## titanium niobium silicide (TiNbSi4) (space group F222, orthorhombic), (110)-oriented surface, 4.2-Å-thick slab
rev-vdW-DF2 results
work function: 4.39 eV

## palladium gallium aluminum germanide (PdGa2Al2Ge) (space group R3m, rhombohedral), (11-20)-oriented surface, 8.6-Å-thick slab
PBE results
work function: 4.26 eV

## scandium zirconium silicide (ScZr3Si4) (space group Imm2, orthorhombic), (100)-oriented surface, 9.5-Å-thick slab
LDA results
work function: 3.76 eV

## (110)-oriented Ge1 Mo1 Si1 surface (space group I4mm, tetragonal), 11.5-Å-thick slab
PBEsol results
work function: 4.27 eV